First-principles data

- Hf3GeSi5 [Cmcm, no. 63]: DFT (PBEsol) density 8.57 g/cm³, energy above competing phases 3 meV/atom, states at Fermi level 0.23 per eV per atom
- HfRh [Pmma, no. 51]: r2SCAN meta-GGA density 13.56 g/cm³, cohesive energy 6.78 eV/atom, states at Fermi level 0.754 per eV per atom
- Sc4Hf4SnC6 [P2/m]: r2SCAN meta-GGA density 7.54 g/cm³, energy above competing phases 69 meV/atom, cohesive energy 6.92 eV/atom, states at Fermi level 0.21 per eV per atom
- Cd2Be3Se4S [P2_1, no. 4]: r²SCAN+rVV10 density 4.92 g/cm³, energy above competing phases 58 meV/atom, cohesive energy 3.67 eV/atom
- CrUO6 [C2/m, no. 12]: r²SCAN+rVV10 density 5.50 g/cm³, cohesive energy 5.84 eV/atom
- NdInO3 [Pnma]: r2SCAN meta-GGA density 7.46 g/cm³, energy above competing phases -20 meV/atom
- Zn2Ge3O8 [P4_332, no. 212]: r2SCAN meta-GGA density 5.71 g/cm³, energy above competing phases 5 meV/atom, cohesive energy 4.65 eV/atom [lab value: density 5.72 g/cm³ (ordered spinel, X-ray density)]
- CsPa2P3 [P-3m1]: r2SCAN meta-GGA density 6.89 g/cm³, energy above competing phases 21 meV/atom, cohesive energy 5.07 eV/atom, states at Fermi level 0.85 per eV per atom
- K3LaAs2 [Ibam, no. 72]: r2SCAN meta-GGA density 2.80 g/cm³, energy above competing phases 72 meV/atom, cohesive energy 2.89 eV/atom
- Rb2Mg7Te8 [P-4m2, no. 115]: r²SCAN+rVV10 density 3.86 g/cm³, energy above competing phases 57 meV/atom, cohesive energy 3.08 eV/atom
- MgCdSn2As4 [I-4]: r2SCAN meta-GGA density 5.00 g/cm³, energy above competing phases 0 meV/atom, cohesive energy 2.91 eV/atom
- RbBaZrNbO6 [P4_2/mmc, no. 131]: r2SCAN meta-GGA density 5.94 g/cm³, energy above competing phases 7 meV/atom, cohesive energy 6.37 eV/atom
- cubic Sc2O3 [Ia-3]: r2SCAN meta-GGA density 3.85 g/cm³, energy above competing phases -898 meV/atom, cohesive energy 7.17 eV/atom [lab value: density 3.864 g/cm³ (body-centred cubic), cohesive energy 7.07 eV per atom (heats of formation)]
- Mg3Rh3Bi [R-3m, no. 166]: r2SCAN meta-GGA density 7.93 g/cm³, energy above competing phases 43 meV/atom, cohesive energy 3.81 eV/atom, states at Fermi level 0.51 per eV per atom
- TaPt9Pb2 [P-3m1]: revTPSS density 19.89 g/cm³, states at Fermi level 0.41 per eV per atom
- Sc2Ga2Al5 [P4/mmm, no. 123]: r2SCAN meta-GGA density 3.87 g/cm³, energy above competing phases 26 meV/atom, cohesive energy 3.94 eV/atom, states at Fermi level 0.34 per eV per atom
- Ca2Bi2Mg2O9 [P-3c1, no. 165]: DFT (PBEsol) density 5.85 g/cm³, energy above competing phases 23 meV/atom
- Sc3RhS6 [F222, no. 22]: r²SCAN+rVV10 density 3.56 g/cm³, energy above competing phases 64 meV/atom, cohesive energy 5.45 eV/atom
- Zr6ON2 [Pnnm, no. 58]: r2SCAN meta-GGA density 6.77 g/cm³, energy above competing phases 35 meV/atom, cohesive energy 6.72 eV/atom, states at Fermi level 0.70 per eV per atom
- MnScVO4 [P4122]: r2SCAN meta-GGA density 4.46 g/cm³, energy above competing phases 9 meV/atom, cohesive energy 6.21 eV/atom
- Cs2TlBiSe3 [P-1, no. 2]: r²SCAN+rVV10 density 5.62 g/cm³, energy above competing phases 61 meV/atom, cohesive energy 2.95 eV/atom
- La3Au3Sb4 [I-43d]: r2SCAN meta-GGA density 9.32 g/cm³, energy above competing phases -69 meV/atom, cohesive energy 4.31 eV/atom
- BaV4C4 [Cmmm]: r2SCAN meta-GGA density 5.06 g/cm³, cohesive energy 6.02 eV/atom, states at Fermi level 0.326 per eV per atom
- Zr2O3Te [P21/c]: r²SCAN+rVV10 density 6.26 g/cm³, energy above competing phases 28 meV/atom, cohesive energy 6.92 eV/atom